Computed values

dissociative electron capture by gaseous GeCl(OH)<sub>3</sub> to give Ge(OH)<sub>3</sub>⁻ and atomic chlorine by B2GP-PLYP-D3(BJ)//ωB97X-D3(BJ) (remark: not checked against measurements) → thermochemical reaction threshold ΔE(0 K) 1.63 eV